With HSE06 with spin–orbit coupling, we obtain for electrons in CuIn3P2Te2 (P-4m2) a Seebeck coefficient at 300 K (doping 1e+18 per cm³) of -180 μV/K, a Seebeck coefficient at 300 K (doping 1e+19 per cm³) of -58 μV/K and a Seebeck coefficient at 300 K (doping 1e+20 per cm³) of -42 μV/K.

Calculations on Cu1 La4 Li1 O8 (No. 65) with r2SCAN with spin–orbit coupling (remark: The undoped crystal's own electrons and holes change the coefficient by 10 μV/K or more up to 10¹⁹ per cm³ at 900 K, and the second set's often at heavier doping and lower temperature too. Those values hang on the gap, and on giving electrons and holes the same relaxation time. r2SCAN usually makes a gap too narrow. HSE06 gives these bands a gap of 2.64 eV) yield a undoped Seebeck coefficient (a, 600 K) of -660 μV/K, a undoped Seebeck coefficient (a, 900 K) of -513 μV/K, a undoped Seebeck coefficient (b, 600 K) of 1097 μV/K, a undoped Seebeck coefficient (b, 900 K) of 774 μV/K, a undoped Seebeck coefficient (c, 600 K) of -788 μV/K and a undoped Seebeck coefficient (c, 900 K) of -610 μV/K.

Calculations on holes in the valence band of H1 O5 Rb5 Si1 (No. 12) with HSE06 with spin–orbit coupling (remark: The holes are so heavy that they may hop rather than move in bands, which the calculation assumes) yield a highest power factor over relaxation time (300 K) of 4.0 ×10¹⁰ W/(m K² s), a highest power factor over relaxation time (600 K) of 3.5 ×10¹⁰ W/(m K² s) and a highest power factor over relaxation time (900 K) of 2.8 ×10¹⁰ W/(m K² s).

With r2SCAN with spin–orbit coupling, we obtain for LaOSe (Cmce) (remark: The undoped crystal's own electrons and holes change the coefficient by 10 μV/K or more up to 10¹⁹ per cm³ at 900 K, and the second set's often at heavier doping and lower temperature too. Those values hang on the gap, and on giving electrons and holes the same relaxation time. r2SCAN usually makes a gap too narrow. HSE06 gives these bands a gap of 1.38 eV) a undoped Seebeck coefficient (600 K) of -132 μV/K and a undoped Seebeck coefficient (900 K) of -106 μV/K.